B3-type GaN with Gd at 4.17% cation-site occupancy, fully relaxed, single Ga₄₆Gd₂N₄₈ SQS; HSE06 on r²SCAN+rVV10 geometries (remark: not checked against measurements); energy difference from the wurtzite phase, E − E_wurtzite: 25.0 meV per formula unit
organosilicate glass (SiCOH) with one methyl group to three Si (modelled as Si30C10O55H30), one CO molecule, at one cell's lowest site, centred 3.27 Å from the nearest atom of the undisturbed glass, closest contact O to H 2.89 Å; r²SCAN+rVV10 (remark: not checked against measurements; the glass is a bond-switching model; a lower site may be missing); incorporation energy E_inc (free-gas reference, negative means bound): -0.28 eV; change in zero-point energy on dissolution: 0.02 eV
Al5 Mo1 (R3̄c); RPBE + defect scattering theory (remark: not checked against measurements; this defect holds the excess only above a site fraction of about 9e-05 at 400 °C); residual resistivity per at.% of excess Mo, dilute limit, Mo antisites on the 18e Al site: 100 μΩ cm
amorphous Si₃N₄ with 4.3 NH₂ and 4.3 NH per 100 Å² of surface, reaction C6H4N3* + H2 → benzotriazole + H* at a full inhibitor layer of benzotriazole (bound by benzotriazole + NH2* → C6H4N3* + NH3; 3.4 per nm²), 1.16 nm² surface unit cell; ωB97M-V//r²SCAN+rVV10 (remark: r2SCAN+rVV10 missed its lab check on layers' densities and losses; its edge-sharing tetrahedra may be unusually reactive; one patch of a glass that a learned potential made; the slab has a lower form); reaction barrier from the adsorbed state: 2.59 eV; ETS relative to the separated reactants: 2.42 eV; ΔE, separated reactants → adsorbed products: 0.11 eV; net reaction energy with reactants and products at infinite separation: 1.32 eV; desorption energy of the gaseous by-product: 1.22 eV
Ru(0001): SiHOC(CF₃)(CHC(CF₃)(O))* -> SiOC(CF₃)(CHC(CF₃)(O))* + H*; rev-vdW-DF2; length of the breaking Si-H bond in the transition state: 2.13 angstrom; imaginary frequency of the transition state (magnitude, rigid slab): 462 cm⁻¹; net Bader charge on the adsorbate in the activated complex: -0.45 e; ZPE(TS) − ZPE(reactant state): -0.08 eV
the reaction chain-C6* → CCCC* + C2* on Al-terminated Al3Ta(110), chain-C6: a chain of bare carbon atoms; harmonic transition-state theory on RPBE//rev-vdW-DF2; log10 of the forward rate constant in s⁻¹ at 200 °C: -2.7; log10 of the forward rate constant in s⁻¹ at 300 °C: -0.1; log10 of the forward rate constant in s⁻¹ at 400 °C: 1.7; log10 of the backward rate constant in site⁻¹ s⁻¹ at 300 °C and unit coverages: 5.7
the transition state of the gas-phase reaction HfCpCl3 + Si(NH2)4 → Hf(NH2)Cl3 + Si(NH2)3(cyclo[CHCHCHCHCH]), singlet path, step 1 of 2; second reactant: a molecular model of an amino group; surface modeled: silicon nitride; ωB97X-D3(BJ) (remark: another of the model's groups binds in the highest saddle, which may lie too low); Hf–C distance (bond broken in the reaction): 2.51 angstrom; MBO of the Hf–C bond that breaks in the reaction: 0.61; Si–N distance (bond broken in the reaction): 1.88 angstrom; MBO of the Si–N bond that breaks in the reaction: 0.89; d(Hf–N) for the bond formed by the reaction: 2.24 angstrom; MBO of the Hf–N bond that forms in the reaction: 0.63
gaseous SrCl, name: strontium monochloride; ωB97X-D3(BJ); ZPE: 0.020 eV; harmonic frequency ωe: 319 cm⁻¹
clean (101̄0) facet of AlN, etch step *AlBr + HBr(g) → *AlBr-Br + H (on 1 N) (HBr splitting its H-Br bond; once the site has reacted with 1 HBr), 0.93 nm² supercell; rev-vdW-DF2//r²SCAN+rVV10 (remark: not checked against measurements; other bonds change too; the product isn't quite the equation's); energy change on forming the product from the separated reactants: -2.91 eV
vacant O site in amorphous Ga₂O₃, N = 180 atoms, sample 3; DD-PBE0 + transition-state theory with r²SCAN prefactors (remark: a learned potential made the glass; not checked against measurements); log10 D (cm²/s) at 100 °C, EF at the CBM, with trapping in charge state 0: -44.5; log10 D (cm²/s) at 200 °C, EF at the CBM, with trapping in charge state 0: -35.5; log10 D (cm²/s) at 300 °C, EF at the CBM, with trapping in charge state 0: -29.6; log10 D (cm²/s) at 400 °C, EF at the CBM, with trapping in charge state 0: -25.4
zinc-blende GaAs (F-43m), Mn on Ga's site, net spin 4 μB at charge 0 and 5 μB at charge -1; DD-r²SCAN (remark: depends on the cell's size); transition level ε(−1/0) measured from the VBM: 0.20 eV; transition level ε(−1/0) measured down from the CBM: 1.15 eV; vs experimental value: GaAs (F-43m): defect level above the valence band 0.12 eV (for Mn, acceptor), defect level above the valence band 0.1 eV (for Mn, acceptor, rounded value)
the aqueous cleavage of the Si-N bond of Si(OH)3-NHCH3 (a cluster model of SiCN) by water (helped by H3PO4), 3 further explicit waters, etchant at 1 mol/L, associative path; r²SCAN-D4/SMD//B3LYP-D4 (remark: this method missed its lab check; the change with temperature is unreliable; ωB97M-V's Si-N barriers are far below those from measured etch rates); base-10 logarithm of the per-bond Eyring rate in s⁻¹ at 80 °C and an etchant concentration of 1 mol L⁻¹: 7.3; base-10 logarithm of the per-bond Eyring rate in s⁻¹ at 160 °C and an etchant concentration of 1 mol L⁻¹: 8.3
Sn(NMe2)4 adsorbed on W(110), with half a layer of O in threefold hollows (2×1), adsorbed without dissociation, 0.88/nm²; vdW-DF2 (remark: not checked against measurements; at best metastable, as a reacted form is lower in r2SCAN+rVV10); E_slab+ads − E_slab − E_ads,free: -1.56 eV
NH₃* → NH₂* + H* on Mo(110) precovered with 2.7 N(CH₃)₂/nm², 1.12 nm² surface supercell; harmonic transition-state theory on RPBE//rev-vdW-DF2; log10 of the forward rate constant in s⁻¹ at 200 °C: 6.9; log10 of the forward rate constant in s⁻¹ at 300 °C: 7.8; log10 of the forward rate constant in s⁻¹ at 400 °C: 8.4; log10 of the backward rate constant in site⁻¹ s⁻¹ at 300 °C and unit coverages: -1.1
dissociation of SiClOC(CH₃)(CHC(CH₃)(O))* into acac* and SiCl* on Si-terminated NiSi₂(111), acac: acetylacetonate; harmonic transition-state theory on r²SCAN+rVV10//rev-vdW-DF2 (remark: the same calculation in rev-vdW-DF2 missed its lab check on barriers); log10 of the forward rate constant in s⁻¹ at 200 °C: 0.0; log10 of the forward rate constant in s⁻¹ at 300 °C: 2.5; log10 of the forward rate constant in s⁻¹ at 400 °C: 4.3; log10 of the backward rate constant in site⁻¹ s⁻¹ at 300 °C and unit coverages: 8.1
reaction of TaBr₅ with HCl to form TaBr₄Cl and HBr in the gas phase; transition-state theory with Eckart tunneling on PW6B95-D3(BJ)//ωB97X-D3(BJ) (remark: the same calculation in ωB97M-V missed its lab check on rates); log10 k at 100 °C (high-pressure limit, k in cm³ molecule⁻¹ s⁻¹): -15.5; log10 k at 200 °C (high-pressure limit, k in cm³ molecule⁻¹ s⁻¹): -15.0; log10 k at 300 °C (high-pressure limit, k in cm³ molecule⁻¹ s⁻¹): -14.6; log10 k at 400 °C (high-pressure limit, k in cm³ molecule⁻¹ s⁻¹): -14.3
a-InGaZnO (In:Ga:Zn = 5:1:6), O atom (neighbours In at 2.14 Å (which has 6 O), In at 2.20 Å (5 O), In at 2.21 Å (6 O)), undefected host, quenched structure no. 2, broadening width 1 eV, energies corrected to reproduce the experimental peak in ZnO; LAK with a full core hole on r²SCAN geometries (remark: such values missed their lab check; a learned potential made the glass); E_onset (O K-edge, σ = 0.25 Mb): 531.08 eV; absorption-weighted mean photon energy ⟨E⟩ at the O K edge from 528 to 548 eV: 538.07 eV; E_peak (O K-edge XAS, peak 1 of 2): 532.9 eV; O K-edge photoabsorption peak location (no. 2 of 2): 537.3 eV
a-TiO₂ (4.1 OH/nm²), reaction Ru(tmm)(CO)3 → Ru(tmm)(CO)2* + CO (Ru(tmm)(CO)3 = tricarbonyl(trimethylenemethane)ruthenium) at a full inhibitor layer of butanethiol (bound by BuSH + OH* → C4H9S* + H2O; 2.7 per nm²), 1.46 nm² surface unit cell; HSE06-D3(BJ)//r²SCAN+rVV10 (remark: not checked against measurements; one patch of a glass that a learned potential made); ETS relative to the separated reactants: 1.24 eV; reaction barrier from the adsorbed state: 2.07 eV; ΔE‡ shift of the TS level by the inhibitor (inhibited − uninhibited, best site on each): 0.44 eV; ΔE, separated reactants → adsorbed products: 0.94 eV; net reaction energy with reactants and products at infinite separation: 0.95 eV
gas-phase ion-pair formation e⁻ + ZnMe(NHtBu) → Zn(NHtBu)⁺ + CH3⁻ + e⁻; PBE0-D3(BJ)//ωB97X-D3(BJ) (remark: not checked against measurements); thermodynamic threshold energy at 0 K: 10.54 eV
polar orthorhombic (Pca21) Hf0.5Zr0.5O2 with Si on 6.25% of the cation sites, (001) film at -3% biaxial strain, one quasi-random Hf15Zr15Si2O64 cell, uniform polarization reversal through the tetragonal structure; PBEsol (remark: not checked against measurements); ferroelectric switching barrier: 80.4 meV per formula unit; energy of the switched state referenced to the as-built state, dopants staying on the same sites: 18.0 meV per formula unit; Ps along c (ΔP/2): 57.6 μC cm⁻²
gaseous GeCl3(NC4H8), name: trichloro(pyrrolidino)germane; ωB97X-D3(BJ); largest Cl–Ge–N bond angle: 113 degrees
the gas-phase reaction AlEtCl2 → AlCl2 + Et; a collision-limit estimate on CCSD(T)//PBE0-D3(BJ) (remark: not checked against measurements); log10(k∞,max/s⁻¹) at 200 °C: -16.8; log10(k∞,max/s⁻¹) at 300 °C: -10.5; log10(k∞,max/s⁻¹) at 400 °C: -6.1
gaseous Ti(C5Me5)(OMe)3, name: trimethoxo(pentamethylcyclopentadienyl)titanium; ωB97M-V//ωB97X-D3(BJ); Ti(3d) character of the attached electron's orbital at the anion's equilibrium geometry: 80 %; C(2p) character of the attached electron's orbital at the anion's equilibrium geometry: 7 %; O(2p) character of the attached electron's orbital at the anion's equilibrium geometry: 5 %; fraction of the relaxed anion's excess-electron orbital outside the occupied free-atom shells: 5 %; root-mean-square radius of the excess electron's orbital at the optimized anion geometry: 1.3 angstrom
H interstitial near Si₃N₄ on both polar faces of Al₀.₂₅Ga₀.₇₅N, 1.4 Å into the amorphous Si3N4 from interface 1, the metal face, (0001), of Al0.25Ga0.75N against Si3N4, bonded to 1 N at charge +1, bonded to 1 Si at charge -1; HISS (remark: one site in one model; shallow levels aren't counted; the defect moves or rebonds away from this site); equilibrium trap charge state with the Fermi level at Ev of Al₀.₂₅Ga₀.₇₅N: 1 e; charge state with the lowest formation energy for EF at the CBM of Al₀.₂₅Ga₀.₇₅N: -1 e
Si(100)-(2×1) passivated with one Br per dimer atom (two per dimer), etch step (*Si)2SiBr2 + Br(g) → (*Si)SiBr3 + *Si• (Br• breaking the Si-Si back bond; once the site has reacted with 1 Br2), surface unit cell of 1.18 nm²; r²SCAN+rVV10 (remark: includes the strain of a crowded layer; its electronic state is in doubt; one ligand starts as a bridge to another atom; other bonds change too; the saddle covers only part of the step); ΔE_ZPE for the barrier measured from the adsorbed state: -0.01 eV
2H-WSe2 (P63/mmc), interstitial As; HSE06 (remark: a lower state may be missing; this method missed its lab check); lowest stable charge state: -1 e
h-BN (P63/mmc), interstitial H, at the measured lattice, charge +1; r²SCAN (remark: such values missed their lab check); N 1s XPS binding energy shift from the pristine host (initial-state approximation, one atom 1.0 Å away from the defect center): 3.23 eV; initial-state N 1s core-level shift (CLS) in binding energy vs. pristine bulk, mean over 3 atoms 2.5 Å from the defect centre: 0.86 eV; initial-state N 1s core-level shift (CLS) in binding energy vs. pristine bulk, mean over 6 atoms 2.8 Å from the defect centre: 1.20 eV
deposition of TaSi₂(s) from TaF₅(g) and 13/2 SiH₂I₂(g), releasing 5/4 SiF₄(g), 13/4 SiI₄(g) and 13/2 H₂(g); ωB97M(2) with measured sublimation enthalpies and rev-vdW-DF2's formation energy of the solid (remark: the same calculation in ωB97M-V missed its lab check); ΔHr at 298 K: -3.14 eV
amorphous WO3 with 4.1 OH per nm² (a model of tungsten's native oxide), tetrakis(tert-butoxo)hafnium adsorbed, 1.46 nm² cell, gas at 10 Pa; transition-state theory on ωB97M-V//r²SCAN+rVV10 (remark: not checked against measurements; one patch of a glass that a learned potential made); base-10 logarithm of the equilibrium fractional coverage of the intact adsorbate at 250 °C, without reactions: -2.9
InGaZnO4 (R3m) with Ta on 6.25% of the Ga sites (7.7×10²⁰ cm⁻³), crystal with Ga and Zn in separate layers, periodic array of neutral dopants, at the undoped r2SCAN lattice, no spin-orbit coupling; TASK on r²SCAN geometries (remark: not checked against measurements); ratio of free-electron concentration to dopant concentration: 2
amorphous InGaZnO4 (cooled at 3 K/ps), Ga atom (bonded to 5 O; 3.80 Å from the defect) at an O vacancy holding two H (charge 0; as two H on metals; the missing O was bonded to 1 In, 1 Ga and 2 Zn; nearest metals Ga at 1.9 Å, Zn at 2.2 Å, In at 2.4 Å, Zn at 2.5 Å and Ga at 3.5 Å); HSE06 on r²SCAN geometries (remark: such values missed their lab check; a learned potential made the glass); NQCC C_Q for Ga-71: -18.1 MHz
gas-phase dissociative electron attachment e⁻ + SnMe3(NH2) → SnMe3 + NH2⁻; B2GP-PLYP-D3(BJ)//ωB97X-D3(BJ) (remark: not checked against measurements); thermodynamic threshold energy at 0 K: 2.63 eV